[WC] Ge2SiC (Pmm2), +3% (001) biaxial strain: density of states within about 0.2 eV of the Fermi level = 0.212 states/eV per atom, mean Fermi velocity = 8.742 10⁵ m/s
[PET-OMAD-S (machine-learned potential)] MoCuZn2 (P4/mmm): bulk modulus = 158 GPa
[r2SCAN+D3(BJ)-ATM] CsOsF6 (R-3), -3% uniaxial strain along [1-100]: net magnetic moment = 0.38 μB/atom
[PET-OMat-S (machine-learned potential)] CoNiB2 (Amm2): volume = 7.9 Å³/atom
[BEEF-vdW] TiAlC2 (P4/mmm) (remark: without LO-TO splitting): highest zone-center phonon frequency = 590 cm-1
[r2SCAN meta-GGA] ErPtBi (F-43m), on the lattice of ErPtSb: density of states within about 0.2 eV of the Fermi level = 2.261 states/eV per atom, mean Fermi velocity = 0.294 10⁵ m/s, spin polarisation near the Fermi level = -97.66 %, largest spin moment on one atom = 2.929 μB
[HSE06 hybrid DFT] LiBiW2O8 (I-4): calculated band gap = 4.14 eV
[DFT (PBEsol)] K4Na2AsP (P-6m2): volume = 30.7 Å³/atom
[DFT (PBEsol)] CuAlSe2 (P3m1): lowest optical phonon at the zone centre (negative if imaginary) = 43.73 cm⁻¹
[r2SCAN meta-GGA] TiTa2Nb5 (I4/mmm), at the lattice parameters of TiTa2W5: resistivity from phonons at 300 K (in the basal plane) = 21.55 μΩ cm, resistivity from phonons at 300 K (along c) = 22.19 μΩ cm, electron-phonon coupling constant λ = 1.225, electrons' mean free path at 300 K = 2.434 nm
[DFT (PBEsol)] Hf4N3O (Cmmm): formation energy = -1.98 eV/atom
[DFT (PBEsol)] YRh3B2 (P6/mmm): density of states within about 0.2 eV of the Fermi level = 0.383 states/eV per atom, Drude plasma energy (mean over directions) = 4.923 eV, Drude plasma energy (in the basal plane) = 2.821 eV, Drude plasma energy (along c) = 7.536 eV, resistivity times mean free path, ρλ (mean over directions) = 12.45 10⁻¹⁶ Ω m², resistivity times mean free path, ρλ (in the basal plane) = 30.81 10⁻¹⁶ Ω m²
[DFT-LDA] Fe2CrCSn (P4/mmm), +1.5% [001] uniaxial strain: calculated band gap = 0.00 eV
[r2SCAN+D3(BJ)-ATM] LaZrZn6 (P-6m2): formation energy = -0.24 eV/atom
[DD-RSH-CAM+SOC] Cd2ThS4 (Cmmm), at the lattice parameters of Ca2ThS4: calculated smallest direct gap = 1.493 eV
[PET-MAD-S 1.6+D3(BJ) (machine-learned potential)] Bi4P2S3 (P-3m1), at the lattice parameters of Bi4As2S3 (remark: without LO-TO splitting): highest zone-center phonon frequency = 259 cm-1